* nickel gold nitride Ni3AuN [Cmmm, #65]: r2SCAN meta-GGA ⟨q_Bader⟩(Ni) 0.55 e, ⟨q_Bader⟩(Au) -0.48 e, ⟨q_Bader⟩(N) -1.18 e
* barium cadmium antimonide BaCdSb2 [I4/mmm, #139]: r2SCAN+rVV10 ⟨q_Bader⟩(Ba) 1.28 e, ⟨q_Bader⟩(Cd) 0.27 e, ⟨q_Bader⟩(Sb) -0.77 e
* lithium thallium oxide LiTl3O4 [I-42m, #121]: r2SCAN meta-GGA ⟨q_Bader⟩(Li) 0.90 e, ⟨q_Bader⟩(Tl) 1.19 e, ⟨q_Bader⟩(O) -1.12 e
* ordered Ba0.5Sr0.5NiAs2 [Amm2, #38]: r2SCAN meta-GGA ⟨q_Bader⟩(Ba) 1.26 e, ⟨q_Bader⟩(Sr) 1.42 e, ⟨q_Bader⟩(Ni) -0.03 e, ⟨q_Bader⟩(As) -0.66 e
* BaLaBi2S6 [P21/c]: r2SCAN+rVV10 ⟨q_Bader⟩(Ba) 1.50 e, ⟨q_Bader⟩(La) 1.93 e, ⟨q_Bader⟩(Bi) 1.32 e, ⟨q_Bader⟩(S) -1.01 e
* Au2GeBi [R3m, #160]: r2SCAN meta-GGA ⟨q_Bader⟩(Au) -0.53 e, ⟨q_Bader⟩(Ge) 0.46 e, ⟨q_Bader⟩(Bi) 0.59 e
* intermetallic ZrTi2Ni [Cmcm, #63]: r2SCAN meta-GGA ⟨q_Bader⟩(Zr) 0.91 e, ⟨q_Bader⟩(Ti) 0.67 e, ⟨q_Bader⟩(Ni) -2.24 e
* Ce2Mn3Cu9P7 [P-6]: r2SCAN meta-GGA ⟨q_Bader⟩(Ce) 1.55 e, ⟨q_Bader⟩(Mn) 0.99 e, ⟨q_Bader⟩(Cu) 0.18 e, ⟨q_Bader⟩(P) -1.10 e